Relaxed structures from a DFT study of EtOH adsorbed on hydroxylated monoclinic ZrO2(-111), with 2.3 terminal OH, 2.3 bridging OH and 2.3 H2O per nm²

They can include metastable forms and reference structures, such as a clean host or a free molecule. Learned potentials proposed many of the starting structures, and made any amorphous part.

A slab (C2H30O85Zr36), relaxed in r2SCAN+rVV10 with the first 54 atoms held:
153
Lattice="11.9703 0 0 -4.9808 11.1149 0 0 0 32" pbc="T T F"
H 5.86 0.413 5.001
H 0.212 4.119 5
H 6.529 7.819 5
H 2.756 1.686 5.136
H 9.077 5.382 5.142
H 3.428 9.094 5.138
O 3.111 2.58 5.241
H 2.304 3.185 5.204
O -2.541 6.278 5.242
H 8.622 6.88 5.203
O 3.781 9.988 5.242
H 2.974 10.592 5.203
O 6.649 0.411 5.551
O 0.999 4.117 5.552
O 7.317 7.815 5.551
H 7.423 2.475 5.791
H 1.771 6.178 5.792
H -3.879 9.885 5.791
O 7.936 3.178 6.227
O 2.284 6.881 6.227
O -3.366 10.587 6.227
O 10.723 0.509 6.805
O 5.073 4.215 6.805
O -0.578 7.92 6.805
O 4.259 0.51 6.94
O -1.391 4.214 6.941
O 4.928 7.92 6.941
Zr 9.599 2.321 7.351
Zr 3.822 2.596 7.441
Zr 3.949 6.026 7.35
Zr -1.828 6.301 7.441
Zr -1.702 9.731 7.35
Zr 4.492 10.006 7.441
O 8.315 0.715 7.514
O 2.665 4.42 7.515
O -2.986 8.125 7.513
Zr 6.312 0.16 7.612
O 1.773 2 7.566
Zr 0.662 3.865 7.612
O 8.094 5.705 7.568
Zr 6.982 7.569 7.612
O 2.442 9.41 7.565
Zr 0.514 0.441 7.912
Zr 6.833 4.146 7.912
Zr 1.183 7.851 7.912
O 5.869 2.146 8.228
O 0.219 5.851 8.228
O 6.539 9.556 8.228
O -0.573 2.288 8.497
O 5.747 5.994 8.497
O 0.096 9.698 8.497
O 8.567 3.174 8.825
O 2.917 6.88 8.825
O -2.733 10.584 8.825
O 3.769 2.892 9.492
O -1.877 6.598 9.494
O 4.44 10.294 9.491
O 6.672 0.197 9.875
O 1.025 3.904 9.88
O 7.342 7.608 9.883
O 0.22 0.331 10.046
O 6.539 4.042 10.049
O 0.89 7.742 10.047
Zr 5.516 2.043 10.397
Zr -0.132 5.748 10.4
Zr 6.188 9.449 10.397
O 4.247 0.456 10.658
Zr -0.257 2.343 10.659
O -1.398 4.162 10.66
Zr 6.061 6.052 10.689
O 4.92 7.866 10.669
Zr 0.411 9.752 10.655
O 9.736 1.735 10.829
Zr 8.588 3.559 10.841
O 4.084 5.439 10.843
Zr 2.944 7.259 10.85
O -1.567 9.143 10.837
Zr -2.713 10.963 10.845
Zr 8.469 0.154 11.064
Zr 2.818 3.852 11.076
Zr -2.831 7.556 11.076
O 1.786 1.853 11.446
O 8.114 5.564 11.441
O 2.456 9.265 11.443
O 7.308 2.004 11.6
O 1.665 5.707 11.615
O -3.995 9.405 11.617
O 4.565 3.001 11.98
O -1.08 6.704 11.985
O 5.245 10.419 11.978
O -0.256 2.681 12.692
O 6.068 6.381 12.723
O 0.41 10.099 12.686
O 8.917 3.599 12.995
O 3.278 7.325 13.035
O -2.397 11.012 13.003
O 8.113 0.059 13.202
O 2.449 3.732 13.229
O -3.18 7.45 13.236
Zr 1.5 1.745 13.589
Zr 7.821 5.445 13.579
Zr 2.159 9.168 13.575
O 5.661 1.452 13.94
Zr 7.666 2.017 13.854
O 6.574 3.871 13.943
Zr 2.033 5.722 13.861
O 0.918 7.595 13.932
Zr -3.637 9.422 13.866
O 0.247 0.18 13.956
Zr 4.51 3.29 14.02
O 0.023 5.168 13.96
Zr -1.131 6.999 14.028
O 6.321 8.868 13.983
Zr 5.183 10.73 14.009
Zr -1.27 3.579 14.161
Zr -0.61 10.984 14.16
Zr 5.039 7.284 14.25
O 4.077 5.327 14.514
O 9.715 1.676 14.564
O -1.587 9.083 14.559
O 3.259 1.68 14.698
O -2.377 5.386 14.688
O 3.905 9.184 14.677
O 0.403 2.727 15.276
O 6.79 6.375 15.264
O 1.068 10.143 15.273
H 0.922 3.433 15.698
H 7.291 7.083 15.704
H 1.58 10.876 15.668
O 7.313 1.671 15.915
O 1.701 5.48 15.927
O -3.966 9.161 15.941
O 5.253 3.3 16.241
H 5.683 4.167 16.24
O -0.414 7.024 16.245
H 6.022 2.651 16.269
H 0.396 6.426 16.273
H -0.06 7.922 16.314
H 6.701 10.099 16.267
O 5.872 10.675 16.261
H 11.179 0.463 16.378
H 8.116 1.672 16.445
H 2.516 5.497 16.44
O 4.506 7.538 16.479
H 4.203 8.459 16.543
H -3.151 9.184 16.453
H 5.391 6.038 17.494
C 4.907 6.981 17.743
H 6.735 8.107 17.889
H 4.005 6.768 18.324
C 5.845 7.902 18.484
H 5.359 8.855 18.709
H 6.146 7.443 19.428

A slab (C2H30O85Zr36), relaxed in r2SCAN+rVV10 with the first 54 atoms held:
153
Lattice="11.9703 0 0 -4.9808 11.1149 0 0 0 32" pbc="T T F"
H 5.86 0.413 5.001
H 0.212 4.119 5
H 6.529 7.819 5
H 2.756 1.686 5.136
H 9.077 5.382 5.142
H 3.428 9.094 5.138
O 3.111 2.58 5.241
H 2.304 3.185 5.204
O -2.541 6.278 5.242
H 8.622 6.88 5.203
O 3.781 9.988 5.242
H 2.974 10.592 5.203
O 6.649 0.411 5.551
O 0.999 4.117 5.552
O 7.317 7.815 5.551
H 7.423 2.475 5.791
H 1.771 6.178 5.792
H -3.879 9.885 5.791
O 7.936 3.178 6.227
O 2.284 6.881 6.227
O -3.366 10.587 6.227
O 10.723 0.509 6.805
O 5.073 4.215 6.805
O -0.578 7.92 6.805
O 4.259 0.51 6.94
O -1.391 4.214 6.941
O 4.928 7.92 6.941
Zr 9.599 2.321 7.351
Zr 3.822 2.596 7.441
Zr 3.949 6.026 7.35
Zr -1.828 6.301 7.441
Zr -1.702 9.731 7.35
Zr 4.492 10.006 7.441
O 8.315 0.715 7.514
O 2.665 4.42 7.515
O -2.986 8.125 7.513
Zr 6.312 0.16 7.612
O 1.773 2 7.566
Zr 0.662 3.865 7.612
O 8.094 5.705 7.568
Zr 6.982 7.569 7.612
O 2.442 9.41 7.565
Zr 0.514 0.441 7.912
Zr 6.833 4.146 7.912
Zr 1.183 7.851 7.912
O 5.869 2.146 8.228
O 0.219 5.851 8.228
O 6.539 9.556 8.228
O -0.573 2.288 8.497
O 5.747 5.994 8.497
O 0.096 9.698 8.497
O 8.567 3.174 8.825
O 2.917 6.88 8.825
O -2.733 10.584 8.825
O 3.772 2.904 9.489
O -1.867 6.615 9.497
O 4.446 10.312 9.487
O 6.676 0.2 9.872
O 1.029 3.915 9.881
O 7.347 7.611 9.885
O 0.217 0.333 10.046
O 6.537 4.047 10.052
O 0.892 7.741 10.052
Zr 5.518 2.043 10.392
Zr -0.133 5.75 10.398
Zr 6.192 9.452 10.396
O 4.245 0.454 10.632
O -1.405 4.162 10.617
O 4.916 7.865 10.636
Zr -0.259 2.349 10.655
Zr 6.059 6.062 10.699
Zr 0.414 9.756 10.657
Zr 8.586 3.567 10.839
Zr 2.95 7.269 10.848
Zr -2.712 10.961 10.84
O 9.746 1.737 10.863
O 4.084 5.442 10.862
O -1.556 9.137 10.861
Zr 8.47 0.154 11.064
Zr 2.818 3.853 11.074
Zr -2.832 7.556 11.084
O 1.786 1.855 11.427
O 8.112 5.575 11.433
O 2.461 9.273 11.434
O 7.309 2.008 11.593
O 1.665 5.715 11.635
O -3.989 9.405 11.61
O 4.545 2.973 11.974
O -1.088 6.647 12.009
O 5.221 10.37 11.98
O -0.218 2.785 12.679
O 6.085 6.445 12.729
O 0.438 10.149 12.679
O 8.934 3.63 12.985
O 3.302 7.354 13.032
O -2.368 11.03 12.994
O 8.116 0.077 13.209
O 2.431 3.736 13.234
O -3.172 7.471 13.247
Zr 1.514 1.747 13.557
Zr 7.825 5.467 13.569
Zr 2.182 9.187 13.568
O 0.225 0.199 13.767
Zr 7.67 2.045 13.85
Zr 2.055 5.755 13.832
O 0.92 7.609 13.848
O 6.566 3.885 13.858
Zr -3.617 9.451 13.868
O 5.674 1.464 13.98
Zr 4.514 3.303 14.007
Zr -1.114 7.018 14.043
Zr 5.192 10.753 14.008
O 6.364 8.892 14.107
Zr -1.27 3.597 14.156
O 0.088 5.17 14.154
Zr -0.595 11.002 14.159
Zr 5.047 7.326 14.292
O 4.065 5.315 14.429
O 9.72 1.712 14.522
O -1.555 9.085 14.526
O 3.25 1.692 14.701
O -2.369 5.402 14.684
O 3.932 9.195 14.658
O 0.334 2.571 15.294
O 6.779 6.323 15.26
O 1.066 10.121 15.281
H 1.583 10.825 15.71
O 7.351 1.83 15.922
H 0.881 3.109 15.874
H 7.272 6.854 15.895
O -3.818 9.625 15.941
O 1.965 6.1 16.012
H 11.216 0.788 16.161
O 5.235 3.397 16.216
O -0.394 7.209 16.236
O 5.952 10.974 16.191
H 6.048 2.806 16.265
H 5.57 4.304 16.275
H 0.501 6.745 16.266
H 3.361 6.75 16.332
H -0.175 8.152 16.268
H 6.815 10.454 16.25
O 4.301 7.117 16.439
H 8.153 1.827 16.453
H 2.14 5.315 16.543
H -3.017 9.592 16.469
H 4.014 9.079 17.049
H 6.429 8.487 17.323
C 4.311 8.119 17.477
C 5.694 8.192 18.075
H 3.572 7.82 18.226
H 5.985 7.23 18.5
H 5.717 8.946 18.864

A slab (C2H30O85Zr36), relaxed in r2SCAN+rVV10 with the first 54 atoms held:
153
Lattice="11.9703 0 0 -4.9808 11.1149 0 0 0 32" pbc="T T F"
H 5.86 0.413 5.001
H 0.212 4.119 5
H 6.529 7.819 5
H 2.756 1.686 5.136
H 9.077 5.382 5.142
H 3.428 9.094 5.138
O 3.111 2.58 5.241
H 2.304 3.185 5.204
O -2.541 6.278 5.242
H 8.622 6.88 5.203
O 3.781 9.988 5.242
H 2.974 10.592 5.203
O 6.649 0.411 5.551
O 0.999 4.117 5.552
O 7.317 7.815 5.551
H 7.423 2.475 5.791
H 1.771 6.178 5.792
H -3.879 9.885 5.791
O 7.936 3.178 6.227
O 2.284 6.881 6.227
O -3.366 10.587 6.227
O 10.723 0.509 6.805
O 5.073 4.215 6.805
O -0.578 7.92 6.805
O 4.259 0.51 6.94
O -1.391 4.214 6.941
O 4.928 7.92 6.941
Zr 9.599 2.321 7.351
Zr 3.822 2.596 7.441
Zr 3.949 6.026 7.35
Zr -1.828 6.301 7.441
Zr -1.702 9.731 7.35
Zr 4.492 10.006 7.441
O 8.315 0.715 7.514
O 2.665 4.42 7.515
O -2.986 8.125 7.513
Zr 6.312 0.16 7.612
O 1.773 2 7.566
Zr 0.662 3.865 7.612
O 8.094 5.705 7.568
Zr 6.982 7.569 7.612
O 2.442 9.41 7.565
Zr 0.514 0.441 7.912
Zr 6.833 4.146 7.912
Zr 1.183 7.851 7.912
O 5.869 2.146 8.228
O 0.219 5.851 8.228
O 6.539 9.556 8.228
O -0.573 2.288 8.497
O 5.747 5.994 8.497
O 0.096 9.698 8.497
O 8.567 3.174 8.825
O 2.917 6.88 8.825
O -2.733 10.584 8.825
O 3.769 2.894 9.493
O -1.876 6.598 9.493
O 4.439 10.295 9.491
O 6.671 0.198 9.876
O 1.025 3.904 9.881
O 7.342 7.608 9.883
O 0.221 0.332 10.046
O 6.539 4.042 10.049
O 0.89 7.742 10.048
Zr 5.515 2.044 10.398
Zr -0.13 5.747 10.4
Zr 6.187 9.449 10.397
O 4.246 0.457 10.655
Zr -0.257 2.344 10.658
O -1.398 4.161 10.657
Zr 6.061 6.052 10.688
O 4.921 7.865 10.671
Zr 0.411 9.752 10.654
O 9.736 1.735 10.83
Zr 8.588 3.558 10.841
O 4.084 5.439 10.842
O -1.567 9.142 10.839
Zr -2.713 10.964 10.843
Zr 2.944 7.258 10.852
Zr 8.468 0.155 11.064
Zr 2.819 3.853 11.079
Zr -2.83 7.554 11.074
O 1.786 1.855 11.447
O 8.113 5.563 11.44
O 2.456 9.265 11.443
O 7.307 2.005 11.602
O 1.666 5.707 11.615
O -3.996 9.405 11.616
O 4.566 3.001 11.983
O -1.082 6.693 11.985
O 5.244 10.422 11.977
O -0.254 2.689 12.693
O 6.064 6.372 12.724
O 0.411 10.107 12.682
O 8.918 3.598 12.997
O 3.284 7.326 13.041
O -2.4 11.011 12.997
O 8.114 0.059 13.204
O 2.453 3.738 13.238
O -3.179 7.451 13.23
Zr 1.5 1.744 13.585
Zr 7.824 5.445 13.579
Zr 2.156 9.168 13.573
O 5.662 1.452 13.94
Zr 7.665 2.019 13.859
Zr 2.037 5.728 13.868
O 0.909 7.601 13.9
Zr -3.641 9.422 13.855
O 0.246 0.179 13.955
Zr 4.514 3.291 14.027
O 6.576 3.872 13.965
O 0.033 5.169 13.986
Zr -1.13 7.002 14.028
O 6.311 8.872 13.972
Zr 5.181 10.73 14.007
Zr -1.269 3.58 14.164
Zr -0.613 10.985 14.157
Zr 5.051 7.271 14.258
O 4.085 5.329 14.529
O 9.716 1.676 14.567
O -1.596 9.088 14.556
O 3.255 1.674 14.688
O -2.371 5.385 14.684
O 3.894 9.185 14.693
O 6.831 6.418 15.243
O 0.399 2.713 15.28
O 1.058 10.137 15.271
H 0.923 3.399 15.724
H 7.328 7.144 15.661
H 1.572 10.863 15.674
O 7.31 1.668 15.918
O 1.729 5.595 15.94
O -3.984 9.126 15.932
O -0.413 7.064 16.234
H 6.003 2.6 16.268
O 5.184 3.189 16.25
H 0.419 6.489 16.266
H -0.088 7.973 16.303
H 6.705 10.082 16.256
O 5.873 10.656 16.258
H 11.176 0.444 16.388
H 5.51 4.081 16.426
H 4.247 8.532 16.351
H 8.108 1.673 16.456
H 2.539 5.679 16.453
O 4.578 7.628 16.531
H -3.173 9.144 16.45
H 6.187 5.647 17.481
H 6.28 8.086 17.625
C 5.321 7.58 17.769
H 4.566 5.613 18.226
C 5.518 6.145 18.183
H 4.744 8.131 18.516
H 5.975 6.106 19.173

A slab (C2H30O85Zr36), relaxed in r2SCAN+rVV10 with the first 54 atoms held:
153
Lattice="11.9703 0 0 -4.9808 11.1149 0 0 0 32" pbc="T T F"
H 5.86 0.413 5.001
H 0.212 4.119 5
H 6.529 7.819 5
H 2.756 1.686 5.136
H 9.077 5.382 5.142
H 3.428 9.094 5.138
O 3.111 2.58 5.241
H 2.304 3.185 5.204
O -2.541 6.278 5.242
H 8.622 6.88 5.203
O 3.781 9.988 5.242
H 2.974 10.592 5.203
O 6.649 0.411 5.551
O 0.999 4.117 5.552
O 7.317 7.815 5.551
H 7.423 2.475 5.791
H 1.771 6.178 5.792
H -3.879 9.885 5.791
O 7.936 3.178 6.227
O 2.284 6.881 6.227
O -3.366 10.587 6.227
O 10.723 0.509 6.805
O 5.073 4.215 6.805
O -0.578 7.92 6.805
O 4.259 0.51 6.94
O -1.391 4.214 6.941
O 4.928 7.92 6.941
Zr 9.599 2.321 7.351
Zr 3.822 2.596 7.441
Zr 3.949 6.026 7.35
Zr -1.828 6.301 7.441
Zr -1.702 9.731 7.35
Zr 4.492 10.006 7.441
O 8.315 0.715 7.514
O 2.665 4.42 7.515
O -2.986 8.125 7.513
Zr 6.312 0.16 7.612
O 1.773 2 7.566
Zr 0.662 3.865 7.612
O 8.094 5.705 7.568
Zr 6.982 7.569 7.612
O 2.442 9.41 7.565
Zr 0.514 0.441 7.912
Zr 6.833 4.146 7.912
Zr 1.183 7.851 7.912
O 5.869 2.146 8.228
O 0.219 5.851 8.228
O 6.539 9.556 8.228
O -0.573 2.288 8.497
O 5.747 5.994 8.497
O 0.096 9.698 8.497
O 8.567 3.174 8.825
O 2.917 6.88 8.825
O -2.733 10.584 8.825
O 3.771 2.887 9.493
O -1.882 6.592 9.493
O 4.44 10.304 9.501
O 6.676 0.197 9.881
O 1.021 3.899 9.879
O 7.341 7.61 9.881
O 0.222 0.334 10.048
O 6.539 4.036 10.048
O 0.892 7.745 10.048
Zr 5.52 2.038 10.402
Zr -0.137 5.747 10.4
Zr 6.18 9.458 10.412
O 4.25 0.457 10.664
Zr -0.257 2.342 10.661
O -1.4 4.162 10.679
Zr 6.064 6.048 10.657
O 4.918 7.869 10.665
Zr 0.415 9.755 10.659
O 9.733 1.737 10.83
Zr 8.585 3.553 10.846
O 4.084 5.438 10.831
Zr 2.939 7.261 10.843
O -1.566 9.146 10.831
Zr -2.712 10.962 10.844
Zr 8.477 0.149 11.093
Zr 2.823 3.851 11.072
Zr -2.832 7.561 11.075
O 8.106 5.56 11.448
O 1.787 1.854 11.45
O 2.458 9.27 11.454
O 7.31 1.993 11.617
O 1.658 5.698 11.608
O -3.991 9.41 11.618
O 4.57 3.002 11.985
O -1.076 6.724 11.979
O 5.249 10.433 12.003
O -0.26 2.657 12.698
O 6.06 6.388 12.684
O 0.412 10.1 12.692
O 8.901 3.601 13.005
O 3.251 7.301 12.992
O -2.4 11.017 13.005
O 2.462 3.739 13.229
O -3.184 7.447 13.225
O 8.119 0.043 13.258
Zr 1.504 1.742 13.586
Zr 7.808 5.457 13.592
Zr 2.167 9.155 13.591
Zr 2.013 5.723 13.845
Zr 7.666 2.018 13.88
O 6.561 3.888 13.945
O -0.001 5.171 13.914
O 6.323 8.874 13.925
Zr -3.641 9.42 13.875
O 0.265 0.184 14.045
O 5.659 1.466 13.959
Zr 4.511 3.299 14.031
Zr -1.144 7.003 14.024
O 0.917 7.588 13.961
Zr -1.288 3.581 14.147
Zr 5.188 10.711 14.08
Zr 5.042 7.278 14.157
Zr -0.607 10.983 14.164
O 9.727 1.684 14.577
O 4.053 5.378 14.552
O -1.585 9.087 14.556
O 3.258 1.686 14.699
O -2.392 5.393 14.685
O 3.92 9.075 14.676
O 0.445 2.826 15.268
O 6.716 6.441 15.255
O 1.067 10.137 15.273
H 0.939 3.612 15.599
H 7.235 7.176 15.652
H 1.581 10.844 15.704
O 7.316 1.741 15.936
O 1.637 5.338 15.898
O -3.987 8.895 15.887
O 5.206 3.296 16.247
O -0.443 6.975 16.244
H 6.009 2.687 16.284
H 0.334 6.342 16.276
H 6.52 9.804 16.275
O 5.769 10.449 16.261
H 5.567 4.186 16.361
H -0.051 7.853 16.351
H -3.201 8.861 16.44
H 8.102 1.74 16.491
H 2.424 5.317 16.452
H 11.132 0.138 16.723
H 0.141 1.921 16.652
H 1.725 0.26 16.934
H 2.446 2.607 17.322
O 0.014 1.327 17.43
C 1.31 0.832 17.777
C 2.256 1.945 18.169
H 3.22 1.536 18.481
H 1.157 0.135 18.604
H 1.841 2.529 18.992
